| Compound | Space group | Theory | ΔE_f [eV per atom] | expt. |
|---|---|---|---|---|
| Ag₂CrO₄ | Fd3̄m, #227 | r²SCAN+U | -1.11 | Ag2CrO4 (Pnma): formation enthalpy = -712 kJ/mol (298 K) |